Simulation summary

Q: What does HSE06 give for a 2D sheet of PtO2 (platinic oxide)?
A: The calculated band gap is 3.4 eV.

Q: What does PBE give for Mn6Pt5Cu in Pmmm (-0.8% biaxial strain in the (010) plane)?
A: The DOS within ~0.4 eV of E_F is 0.583 states/eV per atom, the spin polarization near the Fermi level is -20.80 %, the largest local spin magnetic moment μ_spin is 3.808 μB and the energy relative to the unstrained structure is 0.598 meV per atom.

Task: estimate the PBE result for CrNbC2 in P-6m2.
Answer: enthalpy of formation 0.0 eV per atom

Q: What does optB86b-vdW give for tetragonal CrTiN2 in P4/mmm, #123 (-1.2% biaxial strain in the (110) plane)?
A: The DOS within ~0.2 eV of E_F is 0.392 states/eV per atom, the mean Fermi velocity ⟨v_F⟩ is 4.869 10⁵ m/s, the spin polarization near the Fermi level is 0.12 % and the largest local spin magnetic moment μ_spin is 2.237 μB.

Q: What does PBEsol give for tetragonal NiFeO2 in P4/mmm, #123 (-0.75% biaxial strain in the (001) plane)?
A: The DOS within ~0.2 eV of E_F is 1.008 states/eV per atom, the mean Fermi velocity ⟨v_F⟩ is 1.884 10⁵ m/s, the spin polarization near the Fermi level is -56.76 %, the largest local spin magnetic moment μ_spin is 3.730 μB, the energy relative to the unstrained structure is 0.711 meV per atom and the average in-plane stress (σ_xx + σ_yy)/2 (tensile > 0) is -1.466 GPa.

Q: What does LDA give for trigonal GaBPAs in P3m1, #156 (-2.4% biaxial strain in the (0001) plane, other dimensions held)?
A: The DOS within ~0.2 eV of E_F is 0.182 states/eV per atom, the mean Fermi velocity ⟨v_F⟩ is 4.235 10⁵ m/s, the energy relative to the unstrained structure is 15.10 meV per atom and the average in-plane stress (σ_xx + σ_yy)/2 (tensile > 0) is -6.054 GPa.

Task: estimate the PBE result for rhombohedral SiC (carborundum) in R-3m, #166 (+0.8% uniaxial strain along [11-20]).
Answer: lowest zone-centre optic mode frequency (negative when imaginary) 198.4 1/cm

Task: estimate the SevenNet-l3i5 (machine-learned potential) result for TiMoCo4 in P-6m2 (remark: without LO-TO splitting).
Answer: highest Γ-point phonon frequency 389 1/cm

Q: What does PBE give for rocksalt gallium monoarsenide?
A: The crystal density is 6.120 g cm⁻³, the ⟨d_NN⟩ is 2.697 Å, the unit cell dimension a is 5.395 Å and the ⟨d_NN⟩ (Ga site, 6-fold coordination) is 2.697 Å.
As measured, GaAs (zincblende, F-43m) has a density of 5.316 g/cm³ (300 K).

Task: estimate the PBEsol result for monoclinic ordered AlP0.5As0.5 in Cm, #8.
Answer: enthalpy of formation -0.5 eV per atom

Q: What does HSE06@PBE give for trigonal AlGaIn2N4 in P3m1, #156 (+1% biaxial strain in the (0001) plane)?
A: The calculated smallest direct gap is 1.530 eV.

Task: estimate the PBE+D3(BJ) result for monoclinic SnSSe in C2/m, #12 (-2% uniaxial strain along [010]).
Answer: d_max from Se to its first coordination shell 2.713 Å and ⟨ε_⊥⟩ 0.573 %